First-principles data

Compound	Symmetry	System	Theory	Remark	Result
In4B3P6Sb	R3m, No. 160	-	r²SCAN	-	density 4.616 g cm⁻³; mean nearest-neighbor separation 2.266 angstrom; a 3.841 angstrom; lattice parameter c 67.53 angstrom; average distance from the B site to its 4 nearest neighbors 2.246 angstrom
CuNb2Sb3	P-4m2, No. 115	-	HSE12+SOC	-	calculated VBM–CBM gap 0.0 eV
Pt5Ni3	Cmmm	spins ferromagnetic	GGA-PBEsol	-	volume per atom 13 Å³ per atom
Pd7Cu2	C2/m, No. 12	-	EAM (force field)	-	G_Hill 49.59 GPa; Young's modulus (Voigt–Reuss–Hill average) 136.3 GPa; Poisson's ratio (Voigt–Reuss–Hill average) 0.374; polycrystalline longitudinal sound velocity 4.661 km/s; transverse wave speed c_T in a polycrystalline solid 2.091 km/s; Debye temperature derived from elastic moduli 290.1 K
MgSc2SiO6	P-6m2, No. 187	-	optPBE-vdW	without LO-TO splitting	highest phonon wavenumber at q = 0 (without LO–TO splitting) 1004 cm⁻¹
TaHg3	P-6m2	on the lattice of TaAu3	GGA-PBEsol	-	DOS within ~0.2 eV of E_F 0.501 states/eV per atom; mean Fermi speed 5.305 10⁵ m/s; G_Hill 57.85 GPa; Young's modulus (Voigt–Reuss–Hill average) 160.6 GPa; C11 308.5 GPa; C12 222.1 GPa
alpha-silicon nitride	-	strained +3.6% in shear between [0001] and [11-20]	GFN1-xTB (tight binding)	-	total energy per atom referenced to zero strain 3.798 meV/atom; σ_shear 2.960 GPa
cobalt diiodide	-	two-dimensional crystal, in the unit cell of CdI2	MS2	doubtful	orientationally averaged effective hole mass (harmonic average) 0.984 m₀
Cs4IrS4	C2/m	+3% uniaxial strain along [100], other dimensions held	HSE	not the ground state	calculated VBM–CBM gap 0.9 eV
Sr3Ru2O7	I4/mmm	-2.4% biaxial strain in the (001) plane	r²SCAN	-	strain perpendicular to the (001) plane 1.728 %
Nb3CrAl2C2	P3m1	-	PET-OMat-S (machine-learned potential)	-	volume per atom 14 Å³ per atom
Cu5Ir	P4/mmm, No. 123	-	GGA-PBEsol	-	DOS within ~0.2 eV of E_F 0.640 states/eV per atom